First-principles data

TASK run on MgLaPdSi2 (space group I-4m2), (100) surface, 12.5 Å film finished: E_vac − EF = 3.46 eV
r2SCAN+SOC run on Ti2PtAgAl2 (space group P-6m2), (11-20) slab, t_film = 8.8 Å finished: density of states within about 0.2 eV of the Fermi energy = 0.896 states/eV per atom
GGA-PBEsol run on α-triphosphorus pentanitride (space group C2/c), silicon-on-nitrogen substitution (Si_N) (site 3 of 3), 1-in-30 replacement finished: cell spin magnetic moment = 1 Bohr magnetons, max. atomic spin moment ms = 0.251 Bohr magnetons
GGA-PBEsol run on Ir2ZnGa (space group Fm-3m), indium-on-gallium substitution (In_Ga), 1-in-8 replacement finished: energy of substitution = 1.15 eV
r²SCAN run on Rb4Hg2O (space group C2/m), (010) slab, t_film = 10.6 Å finished: surface energy σ = 0.19 J/m²
r²SCAN run on Y6Ga2Al (space group P-62m), (10-10) slab, t_film = 13.5 Å finished: density of states within about 0.2 eV of the Fermi energy = 1.130 states/eV per atom
PBEsol+DMFT run on FeCo6Pd2 (space group C2/m) finished: maximum long-time d-shell magnetic moment in the paramagnetic phase = 2.554 Bohr magnetons, largest equal-time local magnetic moment of any d shell = 2.783 Bohr magnetons
HSE run on BaNiO3 (space group P63mc), Zn substituting for Ni, 1 in 6 (remark: doubtful: it includes the strain energy of another functional's geometry) finished: energy of substitution = 2.74 eV
optB88-vdW run on Pt3NiCuAl7 (space group Amm2), neutral aluminum vacancy (V_Al) (site 2 of 5), 24-atom supercell, referenced to the pure elements (remark: doubtful: it includes the strain energy of another functional's geometry) finished: E_f = 2.18 eV
HSE run on Sc5IrIn4 (space group P4/mmm), (110) slab, t_film = 8.9 Å (remark: doubtful: the cells may be in different spin or electronic states, so their differences needn't come from the stated change) finished: spin polarisation in the vicinity of the Fermi level = -7.36 %
r²SCAN run on Ta2W3 (space group P4/mmm), (110) slab, t_film = 9.0 Å finished: density of states within about 0.2 eV of the Fermi energy = 0.674 states/eV per atom
r2SCAN+SOC run on Ca2PdAl3 (space group P6_3/mmc), (10-10) slab, t_film = 9.7 Å finished: E_vac − EF = 3.00 eV